wurtzite GaN (P6₃mc, #186), Ni substituting for Ga, charge 0, spin 3/2, about C3v symmetry, nucleus: Ga with 4 N at 1.95 Å, 5.18 Å from the atom with the most spin | DD-PBE0 on HSE06 geometries (remark: the isotropic part lacks core polarization) | isotropic hyperfine parameter a(⁶⁹Ga) -1.62 MHz | axial hyperfine coupling constant b of ⁶⁹Ga (with A∥ = a + 2b) 0.03 MHz